DFT results

At the r2SCAN meta-GGA level, Pd7Sb (Fm-3m, no. 225) shows a volume per atom of 15.5 Å³/atom. At the r2SCAN+U level, MgMnHF3 (Cc, no. 9) shows a volume per atom of 11.4 Å³/atom. At the r2SCAN meta-GGA level, PdSO4 (Im-3m, no. 229) shows a volume per atom of 20.5 Å³/atom. At the r2SCAN meta-GGA level, ZrH3 (P63/mmc) shows a volume per atom of 7.1 Å³/atom. At the r2SCAN meta-GGA level, GdVWO6 (Pc, no. 7) shows a volume per atom of 12.2 Å³/atom. According to r2SCAN+U, Mn2UO6 (P4_2/mnm, no. 136) has a volume per atom of 12.3 Å³/atom. According to r2SCAN+rVV10, Si2B11O10S7 (P-3, no. 147) has a volume per atom of 13.0 Å³/atom. At the HSEsol level, ordered ZrI1.25Br0.75 (Cm, no. 8) shows a volume per atom of 29.1 Å³/atom. At the HSE06 hybrid DFT level, cubic elpasolite Cs2LiLaBr6 shows a volume per atom of 36.9 Å³/atom. According to r2SCAN+rVV10, CuGaSi2As4 (I-42m, no. 121) has a volume per atom of 20.8 Å³/atom. According to r2SCAN+rVV10, BaAg2SiTe4 (I-42m, no. 121) has a volume per atom of 31.5 Å³/atom. At the r2SCAN meta-GGA level, BaHg2Sn2 (I4/mmm, no. 139) shows a volume per atom of 29.6 Å³/atom.